Calculated properties

At the r2SCAN level, the (061) surface of orthorhombic Co5Ni7 intermetallic in #65 shows a γ_surf of 2.24 J/m².